DFT results

Crystal & Case & Method & Remark & Result \\
\hline
non-crystalline Zr$_{2}$Al$_{2}$O$_{7}$ & reaction Al-O + HCl → Al-Cl + H-O of one molecule with one Al-O bond, products, typical 1.83 Å Al–O bond, attacked Al bonded to 4 O, the O that leaves bonded to 3 Al and 1 Zr at 92°, 101° and 110° to the bond & r2SCAN+rVV10 & a learned potential made the glass; other bonds change too; the molecule falls apart with no barrier; the attacked bond doesn't fully break & distance of the departing oxygen atom from the attacked aluminum atom 1.94 angstrom; distance from the molecule-derived Cl to the attacked Al site 2.47 angstrom; distance between the attacking molecule's chlorine and the transferring hydrogen 2.43 angstrom; O···H distance (leaving atom to transferred atom) 0.98 angstrom \\
non-crystalline Al$_{3}$O$_{3}$N & reaction Al-O + HBr → Al-Br + H-O of one molecule with one Al-O bond, at one 1.84 Å bond picked as typical, with the attacked Al bonded to 4 O and 1 N, and the leaving O to 3 Al at angles of 95° and 122° to the bond, in the product & r2SCAN+rVV10 & a learned potential made the glass; other bonds change too; the attacked bond doesn't fully break & distance of the departing oxygen atom from the attacked aluminum atom 2.00 angstrom; distance from the molecule-derived Br to the attacked Al site 2.61 angstrom; distance between the attacking molecule's bromine and the transferring hydrogen 2.70 angstrom; O···H distance (leaving atom to transferred atom) 0.99 angstrom \\
non-crystalline LaAlO$_{3}$ & reaction Al-O + CH3OH → Al-OCH3 + H-O of one molecule with one Al-O bond, single Al–O bond (1.72 Å) selected for a low-lying transition state, with the Al under attack coordinated by 4 O and the leaving O coordinated by 1 Al + 2 La, angles to the bond 103° and 143°, product state & r2SCAN+rVV10 & a learned potential made the glass; other bonds change too; the attacked bond doesn't fully break & distance of the departing oxygen atom from the attacked aluminum atom 1.86 angstrom; distance from the molecule-derived O to the attacked Al site 1.88 angstrom; distance between the attacking molecule's oxygen and the transferring hydrogen 3.37 angstrom; O···H distance (leaving atom to transferred atom) 0.97 angstrom \\